DFT results

Formula; Symmetry; Theory; Result
Cd3MnFe7GaS16; C2, No. 5; r²SCAN; computed band gap 0.85 eV
Hg6SiPo4S4; F-43m, No. 216; r2SCAN+rVV10; "shear modulus 10 GPa; Young's modulus 28 GPa"
Sb2SiS5; P2_1/c, No. 14; r2SCAN+rVV10; volume 26.9 Å³/atom
RuV2O5; P1, No. 1; r2SCAN+U; net moment 0.25 μB/atom